DFT results

amorphous In-Ga-Zn oxide (In:Ga:Zn = 2:3:1), O atom (neighbours Ga at 1.85 Å (which has 5 O), Zn at 2.01 Å (5 O), In at 2.20 Å (5 O), In at 2.26 Å (6 O); 2.84 Å from the defect) at an O vacancy (charge +1; the missing O was bonded to 2 In and 2 Ga; nearest metals Ga at 1.9 Å, In at 2.0 Å, In at 2.6 Å, Ga at 2.7 Å and Zn at 3.0 Å); LAK on r2SCAN geometries (remark: not checked against measurements; a learned potential made the glass; this form is never the stable one in HSE06); Fermi contact coupling A_iso of ¹⁷O: -45.5 MHz; smallest-magnitude ¹⁷O A-tensor principal component: -34.8 MHz; ¹⁷O hyperfine coupling A_yy (intermediate-magnitude principal value): -34.9 MHz; largest-magnitude principal value of the ¹⁷O hyperfine tensor: -66.6 MHz
a-InGaZnO4 (cooling rate 270 K/ps), 24 In atoms, non-defective cell, melt-quench realization 2; r²SCAN (remark: not checked against measurements; a learned potential made the glass); σ of the initial-state In 1s CLS over atoms: 0.25 eV; most negative deviation of the initial-state indium 1s binding energy from its mean: -0.56 eV; largest upward shift of the In 1s core-level binding energy from its site-averaged value (initial-state model): 0.56 eV
PF2O adsorbed on Ir(111); r2SCAN+rVV10//rev-vdW-DF2 (remark: the same calculation in rev-vdW-DF2 missed its lab check); E_f (vs. H2O(g), PH3(g), HF(g), H2(g)): -3.51 eV
amorphous In-Ga-Zn-O (In:Ga:Zn = 3:1:1), O atom (neighbours Ga at 1.86 Å (which has 4 O), In at 2.14 Å (6 O), In at 2.19 Å (6 O), In at 2.39 Å (4 O); 3.27 Å from the defect) at an O vacancy holding one H (charge -1; as H on metal; the missing O was bonded to 2 In and 2 Zn; nearest metals Zn at 2.0 Å, In at 2.3 Å, In at 2.4 Å, Ga at 2.5 Å and Zn at 2.6 Å); LAK ΔSCF on r2SCAN geometries (remark: not checked against measurements; a learned potential made the glass; it may ionize in a larger cell; metals trap two of the electrons, and in HSE06 such forms are almost never as stable as charge +1; without the cell's charged background, about 0.2 eV higher per unit of positive charge); XPS chemical shift ΔE_b of the O 1s level relative to its mean in the defect-free film: 0.33 eV
Cu (Fm-3m), interstitial He at the intrinsic stacking fault on (111); r²SCAN; Bader charge on He at the most stable fault site: -0.11 e; nearest-neighbor distance of He at the most stable fault site: 1.779 Å; Bader charge of He far from the fault: -0.11 e; distance between He and its closest neighboring atom, far from the fault: 1.813 Å; relaxation volume at a bulk-like site far from the fault plane: 10.8 Å^3
gaseous TiEtCl3⁺, doublet, cation of: trichloro(ethyl)titanium; ωB97X-D3(BJ); distance from the titanium centre to a ligand carbon atom: 2.298 Å; distance from the titanium centre to a ligand chlorine atom: 2.121 Å; smallest C–Ti–Cl bond angle: 103 deg; maximum C-Ti-Cl angle: 105 deg; smallest ∠(Cl–Ti–Cl): 114 deg; maximum Cl-Ti-Cl angle: 115 deg
restructured clean m-HfO2(001) after adsorption of 8.5 HF molecules per nm², simulation cell with a 1.05 nm² cross-section parallel to the surface; r2SCAN+rVV10 (remark: a rebuilt layer, which a real surface needn't reach); mean QTAIM (Bader) atomic charge of added H bonded to 1 O: 0.63 e; ⟨d(H–O)⟩ for added H bonded to 1 O: 0.969 Å
Ga2O3 with an amorphous structure, O atom (neighbours Ga at 1.76 Å (which has 4 O), Ga at 1.81 Å (4 O); 2.56 Å from the defect) at an O vacancy holding one H (charge -1; as H on metal; the missing O was bonded to 3 Ga; nearest metals Ga at 1.5 Å, Ga at 1.7 Å, Ga at 2.2 Å, Ga at 2.9 Å and Ga at 3.4 Å); HSE06 on r2SCAN geometries (remark: such values missed their lab check; a learned potential made the glass; metals trap two of the electrons, and in HSE06 such forms are almost never as stable as charge +1; includes a lasting rearrangement of the glass); ¹⁷O NMR quadrupolar coupling parameter C_Q: -5.61 MHz; EFG asymmetry parameter η: 0.74
OH-terminated amorphous SiO2 (4.1 OH nm⁻²), reaction O-H* + Hf(NMe2)4 → O-Hf(NMe2)3* + HNMe2 (Hf(NMe2)4 = tetrakis(dimethylamido)hafnium) at a full inhibitor layer of dichlorodimethylsilane (bound by SiMe2Cl2 + H* → SiC2H6Cl* + HCl; 2.8 per nm²), less one molecule per cell,, cell footprint 1.45 nm²; HSE06-D3(BJ)//r2SCAN+rVV10 (remark: not checked against measurements; from a constrained structure, not a true saddle; one patch of a glass that a learned potential made; the slab has a lower form); E_TS − E(separated reactants): -0.67 eV; activation barrier relative to the adsorbed state: 0.24 eV
Si, Ge(Si) defect, neutral defects, 1 × 10²⁰ cm⁻³, 300 K, RTA; PBEsol (partly with r2SCAN force constants) + T-matrix and Boltzmann transport (remark: the same calculation in r2SCAN missed its lab check); phonon frequency at 50% cumulative lattice thermal conductivity: 1.6 THz; phonon mean free path at 50% cumulative thermal conductivity: 1300 nm
ZnSe (F-43m), 30° Shockley partial, b = 1/6⟨112⟩, ξ ∥ ⟨110⟩, (111) glide plane, most favourable core geometry identified, periodic array of dipoles with cores spaced 19 Å; dielectric-dependent r2SCAN hybrid on r2SCAN geometries (remark: the same calculation in HSE06 missed its lab check); highest occupied level relative to the bulk VBM, over both cores (bulk band gap 2.83 eV): 0.63 eV; LUMO energy above the bulk valence-band edge, both cores considered, with a bulk bandgap of 2.83 eV: 2.69 eV
GeO2 model cluster Ge(OH)2F-OGe(OH)3 at the second intermediate of its germanium–oxygen bond cleavage by HCl in aqueous medium, 3 further explicit waters, etchant at 1 mol/L, its parts already together, associative path; at this point: adduct; B3LYP-D4/C-PCM; length of the Ge–O bond to the leaving group: 1.987 Å; interatomic distance between Ge and Cl in the new bond: 2.185 Å; angle between the newly bound group and the leaving group at the reaction center: 90 deg
a-GaZnO (Ga:Zn = 1:2), O atom (bonded to 1 Ga and 3 Zn; 2.87 Å from the defect) at interstitial H (charge -1; as H on metal; nearest metals Zn at 1.6 Å, Zn at 1.8 Å, Ga at 2.8 Å, Ga at 2.9 Å and Ga at 3.1 Å); HSE06 on r2SCAN geometries (remark: such values missed their lab check; a learned potential made the glass; usually not the lowest form at this charge); ¹⁷O NMR quadrupolar coupling parameter C_Q: -3.06 MHz
clean Rh(111) surface, C atom (bonded to H, 2 C and Co; one of 5 alike) of intact adsorbed CoCp(CO)2, surface coverage 1.01 nm⁻²; r2SCAN ΔSCF on r2SCAN+rVV10 geometries (remark: not checked against measurements; at best metastable, as a reacted form is lower); core-level C 1s binding-energy shift (relative to C bonded to H, 2 C and Co in gaseous CoCp(CO)2, after adding the adsorbate-free surface's work function): -1.73 eV; initial-state part of the C 1s shift (relative to C bonded to H, 2 C and Co in gaseous CoCp(CO)2, after adding the adsorbate-free surface's work function): 0.81 eV; final-state (screening) part of the C 1s shift (relative to C bonded to H, 2 C and Co in gaseous CoCp(CO)2, after adding the adsorbate-free surface's work function): -2.54 eV
pristine C54 TiSi2(001), F atom (bonded to C, and to Ti of the surface) of intact adsorbed hexafluoroacetylacetone (enol), surface coverage 0.64 nm⁻²; RPBE ΔSCF on r2SCAN+rVV10 geometries (remark: not checked against measurements; the thin slab distorts; the surface is metastable, as it has a lower form); core-level F 1s binding-energy shift (relative to F bonded to C in gaseous Hhfac, 1.34 Å from its heavy neighbour, after adding the adsorbate-free surface's work function): -2.46 eV
SiI2CH2CHCH2* → SiICH2CHCH2* + I* on the Si-terminated CoSi2(111) surface; rev-vdW-DF2 (remark: this method missed its lab check); E_a from the adsorbed reactant: 0.20 eV